First-principles data

Crystal	Space group	System	Theory	Calculated VBM–CBM gap [eV]
Mg5In2	C2/m	+3% biaxial strain in the (100) plane	PBEsol	0.00
Sn2SeTe	R-3m	-	HSEsol	0.00